{"compound": "ZnAgAu2", "space_group": "No. 123", "method": "DFT (PBEsol)", "average DOS within approximately ±0.2 eV of the Fermi level [states/eV per atom]": 0.264, "average vF [10⁵ m/s]": 11.51, "Voigt–Reuss–Hill shear modulus [GPa]": 24.85, "Young's modulus (Voigt–Reuss–Hill average) [GPa]": 70.49, "elastic constant C11 [GPa]": 155.3, "elastic constant C12 [GPa]": 132.7}
{"compound": "AlSc2Mg", "space_group": "No. 225", "method": "DFT (PBEsol)", "average DOS within approximately ±0.2 eV of the Fermi level [states/eV per atom]": 0.659, "average vF [10⁵ m/s]": 3.087, "Voigt–Reuss–Hill shear modulus [GPa]": 44.40, "Young's modulus (Voigt–Reuss–Hill average) [GPa]": 109.4, "elastic constant C11 [GPa]": 92.96, "elastic constant C12 [GPa]": 55.62}
{"compound": "Mo2NbSe2Te4", "space_group": "No. 156", "system": "under biaxial strain of -1.5% in the (0001) plane", "method": "optB88-vdW", "average DOS within approximately ±0.2 eV of the Fermi level [states/eV per atom]": 0.477}
{"compound": "MgCa", "space_group": "No. 221", "system": "constrained to the CaZn lattice", "method": "hybrid DFT (HSE06)", "average DOS within approximately ±0.2 eV of the Fermi level [states/eV per atom]": 0.690, "average vF [10⁵ m/s]": 6.608}
{"compound": "SnNi8", "space_group": "No. 139", "system": "under biaxial strain of -1.5% in the (001) plane", "method": "DFT (PBEsol)", "average DOS within approximately ±0.2 eV of the Fermi level [states/eV per atom]": 1.439, "DOS spin polarization near EF [%]": -50.83, "highest spin magnetic moment among all atomic sites [μB]": 0.353, "energy relative to the unstrained structure [meV/atom]": 3.993, "⟨σ∥⟩ (tension positive) [GPa]": -4.071}
{"compound": "A15 Nb3Pt", "space_group": "Pm-3n", "method": "hybrid DFT (HSE06)", "average DOS within approximately ±0.2 eV of the Fermi level [states/eV per atom]": 0.858}
{"compound": "Nb2HfSi6", "space_group": "No. 21", "method": "DFT (PBEsol)", "average DOS within approximately ±0.2 eV of the Fermi level [states/eV per atom]": 0.228, "Voigt–Reuss–Hill shear modulus [GPa]": 137.7, "Young's modulus (Voigt–Reuss–Hill average) [GPa]": 326.7, "νH": 0.186, "polycrystalline longitudinal elastic wave velocity vl [km/s]": 7.334, "isotropic aggregate VS [km/s]": 4.553}
{"compound": "Cr2FeS4", "space_group": "No. 12", "method": "r2SCAN+rVV10", "average DOS within approximately ±0.2 eV of the Fermi level [states/eV per atom]": 0.578}
{"compound": "AgCu5", "space_group": "No. 216", "method": "MS-B86bl", "average DOS within approximately ±0.2 eV of the Fermi level [states/eV per atom]": 0.327}
{"compound": "YScPdAg", "space_group": "Amm2", "method": "optB88-vdW", "average DOS within approximately ±0.2 eV of the Fermi level [states/eV per atom]": 0.703, "average vF [10⁵ m/s]": 3.714}
{"compound": "Rh2MoW", "space_group": "No. 139", "method": "DFT (PBEsol)", "average DOS within approximately ±0.2 eV of the Fermi level [states/eV per atom]": 0.497, "average vF [10⁵ m/s]": 6.997, "Voigt–Reuss–Hill shear modulus [GPa]": 166.6, "Young's modulus (Voigt–Reuss–Hill average) [GPa]": 423.9, "elastic constant C11 [GPa]": 438.6, "elastic constant C12 [GPa]": 281.7}
{"compound": "TiTaSi", "space_group": "No. 139", "system": "constrained to the ZrTiSi lattice", "method": "LDA (VWN)", "average DOS within approximately ±0.2 eV of the Fermi level [states/eV per atom]": 0.712}
{"compound": "CuPdCaP2", "space_group": "No. 119", "method": "hybrid DFT (HSE06)", "average DOS within approximately ±0.2 eV of the Fermi level [states/eV per atom]": 0.172}
{"compound": "MoRu2Co", "space_group": "P4/mmm", "system": "on the lattice of TaRu2Co", "method": "MS2", "average DOS within approximately ±0.2 eV of the Fermi level [states/eV per atom]": 0.695, "average vF [10⁵ m/s]": 4.631, "DOS spin polarization near EF [%]": -17.10, "highest spin magnetic moment among all atomic sites [μB]": 0.984}
{"compound": "1T-VSe2", "space_group": "P-3m1", "method": "r2SCAN+D3(BJ)+SOC", "average DOS within approximately ±0.2 eV of the Fermi level [states/eV per atom]": 0.520, "highest spin magnetic moment among all atomic sites [μB]": 1.325, "largest single-atom μ_orb (magnitude) [μB]": 0.026}
{"compound": "Cu3Pt", "space_group": "No. 166", "system": "constrained to the PtNi3 lattice", "method": "hybrid DFT (HSE06)", "average DOS within approximately ±0.2 eV of the Fermi level [states/eV per atom]": 0.240, "average vF [10⁵ m/s]": 11.73}
{"compound": "ZnLiHf", "space_group": "No. 187", "system": "constrained to the HfCuZn lattice", "method": "DFT (LDA)", "average DOS within approximately ±0.2 eV of the Fermi level [states/eV per atom]": 0.797, "average vF [10⁵ m/s]": 2.892}
{"compound": "HfPd5Zn", "space_group": "P4/mmm", "method": "TPSS", "average DOS within approximately ±0.2 eV of the Fermi level [states/eV per atom]": 0.518}
{"compound": "In3CuLa4", "space_group": "No. 25", "method": "LDA+SOC", "average DOS within approximately ±0.2 eV of the Fermi level [states/eV per atom]": 1.068}
{"compound": "ZrRhPdAu", "space_group": "Pmmm", "method": "r2SCAN+SOC", "average DOS within approximately ±0.2 eV of the Fermi level [states/eV per atom]": 0.187, "average vF [10⁵ m/s]": 3.697}
{"compound": "Nb3TiC2", "space_group": "No. 156", "method": "DFT (r2SCAN)", "average DOS within approximately ±0.2 eV of the Fermi level [states/eV per atom]": 0.643, "ħω_p (directional average) [eV]": 3.091, "free-carrier plasma energy in the ab plane [eV]": 3.120, "Drude plasma energy ħω_p along the c axis [eV]": 3.034, "orientationally averaged ρλ figure of merit [10⁻¹⁶ Ω m²]": 14.72, "ρλ figure of merit for basal-plane transport [10⁻¹⁶ Ω m²]": 14.54}
{"compound": "AlIn2Zr", "space_group": "No. 139", "system": "constrained to the ZrIn2Ga lattice", "method": "PBEsol+SOC", "average DOS within approximately ±0.2 eV of the Fermi level [states/eV per atom]": 0.325, "average vF [10⁵ m/s]": 6.531}
{"compound": "CoNi2InSb", "space_group": "P3m1", "method": "MS-PBEl", "average DOS within approximately ±0.2 eV of the Fermi level [states/eV per atom]": 0.729}
{"compound": "Y4AsSbBi2", "space_group": "No. 10", "method": "TM", "average DOS within approximately ±0.2 eV of the Fermi level [states/eV per atom]": 0.150}